{"compound": "TiRu", "space_group": "Pm3̄m, cubic", "system": "gallium diffusion via vacancies, Ti-substitutional, in a pair with V_Ti, rich limits at Δμ_i = 0 or zero vacancy formation energy, whichever is reached first, without other compounds", "method": "r²SCAN", "remark": "this method missed its lab check; an upper bound; diffusion in real samples may be far faster", "Ru-rich activation energy for diffusion via equilibrium vacancies [eV]": 4.98, "Ti-rich activation energy for diffusion via equilibrium vacancies [eV]": 6.68}
{"compound": "amorphous gallium zinc oxide with an atomic Ga:Zn ratio of 1:1", "system": "Ga atom (bonded to 4 O; 3.98 Å from the defect) at interstitial H (charge +1; as a hydroxyl; nearest metals Zn at 2.4 Å, Ga at 2.4 Å, Zn at 2.4 Å, Ga at 2.6 Å and Zn at 3.0 Å)", "method": "r²SCAN", "remark": "not checked against measurements; a learned potential made the glass; without the cell's charged background, about 0.2 eV higher per unit of positive charge; with the core hole its sign may differ", "Ga 1s XPS binding energy shift (initial-state approximation) referenced to the mean of all Ga sites in the defect-free film [eV]": 0.06, "initial-state Ga 1s core-level binding energy shift relative to the same atom in the defect-free structure [eV]": 0.27}
{"compound": "polar orthorhombic (Pca21) HfO₂ with Sc on 6.25% of the cation sites and P on 6.25% of the cation sites", "system": "at zero stress, single quasirandom Hf₂₈Sc₂P₂O₆₄ supercell without domain walls, tensor axes: 1 long axis, 3 along P (P = 0 in fluorite)", "method": "LDA", "remark": "not checked against measurements", "elastic tensor component C44 [GPa]": 70, "elastic tensor component C55 [GPa]": 63, "elastic tensor component C66 [GPa]": 95}
{"compound": "reaction Ni(CH2CHCH2)2(g) + 3 SiH3Cl(g) → NiSi2(s) + SiCl3CH2CHCH2(g) + CH3CHCH2(g) + 4 H2(g)", "method": "r²SCAN+rVV10//rev-vdW-DF2", "remark": "this method missed its lab check, putting depositions too far uphill", "ΔE_elec of reaction [eV]": -3.30, "ΔG at 200 °C with each gas at 1 bar [eV]": -4.26, "ΔG at 300 °C with each gas at 1 bar [eV]": -4.45, "ΔG at 400 °C with each gas at 1 bar [eV]": -4.65}
{"compound": "C₂H₄* → CH₂CH* + H* on Ir(100)", "method": "r²SCAN+rVV10//rev-vdW-DF2", "remark": "not checked against measurements", "surface reaction energy ΔE, each adsorbate in its own cell [eV]": -0.57}
{"compound": "second transition state in the aqueous oxidation of the Si-Ge bond of SiH2(OH)-GeH3 (a cluster model of SiGe) by H2O2 with HCl", "system": "3 further explicit waters, etchant at 1 mol/L, its parts already together, multistep oxidation; at this point: Ge-O forms, Si-Ge breaks, O-O breaks and 2 H transfers", "method": "B3LYP-D4/C-PCM", "r(Si–Ge_leaving) [Å]": 2.507, "modulus of the imaginary frequency ω_i [1/cm]": 452}
{"compound": "HfH(NH)F adsorbed on Hf/N-terminated HfN(100)", "method": "optB88-vdW//rev-vdW-DF2", "remark": "the same calculation in rev-vdW-DF2 missed its lab check", "E_f (vs. Hf(s), HF(g), NH₃(g), H₂(g)) [eV]": -4.37}
{"compound": "amorphous InGaZnO₄ with 6.9 OH/nm²", "system": "band of the bend of OH bonded to Ga and In (mixed with the antisymmetric W-F stretch of F bonded to W; the 4th highest in wavenumber of 4 such; one mode per cell) at the reacting site before the step O-H* + O-WF5* → (O)2WF4* + HF (earlier: WF6 binds at O-H and loses F as HF), slab model with a cell area of 1.2 nm²", "method": "GGA-PBEsol", "remark": "not checked against measurements; one small patch, and a learned potential made the glass", "IR intensity per cell from the dynamic dipole normal to the surface [km/mol]": 0.0}